{"formula": "dried amorphous SiO2 substrate with exposed, strained silicon sites and 1.4 × 10¹⁴ free OH groups per cm²", "case": "surface Si atom (bonded to 4 O, and to N of the adsorbate; 1.5 Å below the adsorbate-free surface's top heavy atom) beside intact adsorbed (3-aminopropyl)triethoxysilane, coverage 0.69 per nm²", "xc": "HSE06 ΔSCF on r2SCAN+rVV10 geometries", "remark": "its lab check passed, but had no case like this; one small patch, and a learned potential made the glass; the surface is metastable, as it has a lower form", "Si 2p3/2 binding energy (referenced to the vacuum level of the adsorbate-free surface, calibrated to one measured line) [eV]": 109.23, "Si 2p3/2 binding energy shift relative to the substrate peak [eV]": 0.38}
{"formula": "bare monoclinic HfO2(001)", "case": "Si atom (bonded to 3 H and Si, and to O and Hf of the surface) of intact adsorbed Si2H6, coverage 0.95 per nm²", "xc": "r2SCAN ΔSCF on r2SCAN+rVV10 geometries", "remark": "its lab check passed, but had no case like this; the surface is metastable, as it has a lower form; at best metastable, as a reacted form is lower; a bond of the surface opens", "Si 2p3/2 binding energy (referenced to the vacuum level of the adsorbate-free surface, calibrated to one measured line) [eV]": 106.91}
{"formula": "Si(100)-(2×1) slab with one OH at the same end of every dimer in a row and one H at the opposite end", "case": "surface Si atom (bonded to H and 2 Si, and to C of the adsorbate; 1.4 Å below the adsorbate-free surface's top heavy atom) beside reacted C2H2 (inserted into a surface Si-Si bond), coverage 0.85 per nm²", "xc": "r2SCAN ΔSCF on r2SCAN+rVV10 geometries", "remark": "the surface is metastable, as it has a lower form; other products may be lower", "Si 2p3/2 binding energy (referenced to the vacuum level of the adsorbate-free surface, calibrated to one measured line) [eV]": 104.02, "Si 2p3/2 binding energy shift relative to the substrate peak [eV]": 0.45, "initial-state component of the Si 2p3/2 binding energy shift with respect to the substrate line [eV]": -0.07, "final-state contribution to the Si 2p3/2 core-level shift relative to the substrate peak [eV]": 0.52}